DFT results

r2SCAN meta-GGA run on (110) Rh5Zn4Si surface [P4/mmm, tetragonal], 8.3 Å slab finished: work function = 4.80 eV
optB88-vdW run on (110) TiNbC2 surface [P4/mmm, tetragonal], 8.8 Å slab finished: work function = 4.24 eV